DFT results

[r2SCAN] γ′-Co3Ti, (110) in-plane biaxial strain of -1.2% (remark: doubtful): lowest zone-center optical phonon frequency (negative if imaginary) = 185.9 cm-1
[PET-OMAD-S (machine-learned potential)] WC-type molybdenum mononitride in P-6m2, #187: lowest zone-center optical phonon frequency (negative if imaginary) = 479.4 cm-1
[PBEsol] BeHg4Te5 in I-4: lowest zone-center optical phonon frequency (negative if imaginary) = 27.56 cm-1
[PET-OMat-S+D3(BJ) (machine-learned potential)] Al3As2Sb in P3m1, #156: lowest zone-center optical phonon frequency (negative if imaginary) = 49.65 cm-1
[PET-OMat-S (machine-learned potential)] AlGa3InN5 in R3m, #160, (0001) in-plane biaxial strain of +0.8%: lowest zone-center optical phonon frequency (negative if imaginary) = 71.95 cm-1
[SevenNet-0 (machine-learned potential)] Hf2AuNi in Amm2: lowest zone-center optical phonon frequency (negative if imaginary) = 66.81 cm-1
[EAM (force field)] Ag5Pd in Cmmm, #65, (100) in-plane biaxial strain of +1.6%: lowest zone-center optical phonon frequency (negative if imaginary) = 83.30 cm-1
[HSE06+D3] lithium metaborate (LiBO2) in C2/c, #15: lowest zone-center optical phonon frequency (negative if imaginary) = 151.6 cm-1
[PBEsol] SnCdPb4Te6 in P-3m1, #164: lowest zone-center optical phonon frequency (negative if imaginary) = 27.78 cm-1, average lattice thermal conductivity at room temperature = 1.146 W/(m K), in-plane (⊥ c) lattice thermal conductivity at room temperature = 1.093 W/(m K), lattice thermal conductivity parallel to c (300 K) = 1.252 W/(m K), isotropic average of the lattice thermal conductivity tensor at room temperature in the absence of isotopic disorder = 1.149 W/(m K)
[HSE06] Pb2Si3C4Ge in I-4m2, #119, at the lattice parameters of Sn2Si3C4Ge: lowest zone-center optical phonon frequency (negative if imaginary) = 72.29 cm-1
[PBEsol] Pb5Se4Te in C2/m, #12, ε_[001] = +1.5%, uniaxial: lowest zone-center optical phonon frequency (negative if imaginary) = 36.54 cm-1
[PBEsol] CaPb2SnTe4 in P4/mmm, +2.4% biaxial strain in the (001) plane, other dimensions held: lowest zone-center optical phonon frequency (negative if imaginary) = -36.63 cm-1
[HSE06+D3] YPSe4 in P-1, #2: lowest zone-center optical phonon frequency (negative if imaginary) = 55.63 cm-1
[HISS] ZnRu2W in Fm-3m, #225, P = 10 GPa: lowest zone-center optical phonon frequency (negative if imaginary) = 162.0 cm-1
[EAM (force field)] WMoPt2 in P4/mmm: lowest zone-center optical phonon frequency (negative if imaginary) = 64.94 cm-1
[HSE06] AlNiCo2 in P4/mmm, #123, ε_[110] = -2%, uniaxial: lowest zone-center optical phonon frequency (negative if imaginary) = 174.1 cm-1
[PBEsol] InLuOSe2 in P4/nmm, #129: lowest zone-center optical phonon frequency (negative if imaginary) = 23.14 cm-1
[PBEsol] Ir5Si in Cmmm, on the lattice of Co5Si: lowest zone-center optical phonon frequency (negative if imaginary) = 203.1 cm-1
[LDA] Pb2Pt in Fm-3m, #225, at the lattice parameters of PtIn2: lowest zone-center optical phonon frequency (negative if imaginary) = 137.9 cm-1
[r2SCAN+rVV10] InGeTe in R-3m, #166, at the lattice parameters of InSnTe: lowest zone-center optical phonon frequency (negative if imaginary) = 29.62 cm-1
[HSE06] NiRhWV in Pmmm, #47: lowest zone-center optical phonon frequency (negative if imaginary) = 140.3 cm-1
[HSE06] Sn6SiO8 in F-43m, #216, P = 10 GPa: lowest zone-center optical phonon frequency (negative if imaginary) = -100.4 cm-1
[r2SCAN+D3(BJ)] 1T-NbTe2 in P-3m1, -0.5% uniaxial strain along [1-100]: lowest zone-center optical phonon frequency (negative if imaginary) = 112.3 cm-1
[PBEsol] MoInZn2 in P4/mmm: lowest zone-center optical phonon frequency (negative if imaginary) = 24.39 cm-1
[HSE06] Hf3Rh2Cu in P4/mmm, on the lattice of Hf3Co2Cu: lowest zone-center optical phonon frequency (negative if imaginary) = 63.84 cm-1
[PET-MAD-S 1.6 (machine-learned potential)] MoLuO4F in P-1, #2: lowest zone-center optical phonon frequency (negative if imaginary) = 59.48 cm-1
[PBEsol] Al4NbY in F-43m, #216: lowest zone-center optical phonon frequency (negative if imaginary) = 131.4 cm-1
[r2SCAN] Sc2AgAsSe2 in I-4m2, #119, ε_[100] = +3%, uniaxial: lowest zone-center optical phonon frequency (negative if imaginary) = 29.94 cm-1, average high-frequency dielectric constant = 6.937, n_∞ (orientational average) = 2.634
[rev-vdW-DF2] Hg3S2Se in C2/c, #15: lowest zone-center optical phonon frequency (negative if imaginary) = -25.22 cm-1
[HSE06] Ag2BaGeSSe3 in P1, #1, ε_[100] = +1%, uniaxial: lowest zone-center optical phonon frequency (negative if imaginary) = 30.94 cm-1
[HSE06+D3] ScInS3 in P21/m: lowest zone-center optical phonon frequency (negative if imaginary) = 30.13 cm-1
[PBEsol] NiRh2CoLa2 in C2/m, #12, ε_[010] = -0.8%, uniaxial: lowest zone-center optical phonon frequency (negative if imaginary) = 86.02 cm-1